DFT results

- CH3I (P21/c): rVV10 density 3.001 g/cm³, mean distance to the nearest neighbour 1.309 Å, lattice constant a 4.362 Å, lattice constant b 9.480 Å, lattice constant c 8.049 Å, β of the conventional cell 109.3 °